Calculated properties

Compound, Space group, Case, Functional, Remark, γ_surf [J/m²]
trigonal KCdBiCl6, #149, "(11-20) facet, film 10.4 angstroms in thickness", r²SCAN+SOC, doubtful: it includes the strain energy of another functional's geometry, 0.22
monoclinic Pt2Ni3Al5, #10, "(110) facet, film 8.2 angstroms in thickness", DFT-PBEsol, -, 2.03
Heusler VNi2Al, -, "(110) facet, film 10.1 angstroms in thickness", DFT (LDA), doubtful: it includes the strain energy of another functional's geometry, 2.28
hexagonal Sc3ZnAl3Ge2, #189, "(10-10) facet, film 5.9 angstroms in thickness", HISS, doubtful: it includes the strain energy of another functional's geometry, 1.20
hexagonal Sc3RuRh2Ga3, #189, "(10-10) facet, film 6.3 angstroms in thickness", r²SCAN+SOC, doubtful: it includes the strain energy of another functional's geometry, 1.77
trigonal CsSrBiBr6, #149, "(11-20) facet, film 3.8 angstroms in thickness", DFT-HSE06, doubtful: it includes the strain energy of another functional's geometry, 0.16
trigonal Mg2HfPt3, #164, "(10-10) facet, film 11.8 angstroms in thickness", mBEEF, doubtful: it includes the strain energy of another functional's geometry, 1.65
tetragonal MgMo4Ir5, #123, "(110) facet, film 7.8 angstroms in thickness", DFT-PBEsol, -, 3.22